Compound  Symmetry  Case  Method  Remark  Isotropic hyperfine parameter a(⁹³Nb) [MHz]  Anisotropic hyperfine constant b of ⁹³Nb (A∥ = a + 2b) [MHz]
monoclinic HfO2  P21/c  Lu on Hf's site next to Nb on Hf's site, charge +1, spin 1/2, about C1 symmetry, nucleus: Nb with 7 O at 1.89 to 2.25 Å, part of the defect, 3.7 Å from the atom with the most spin  HSE06  transition-metal guests' couplings missed their lab check  -1.92  0.36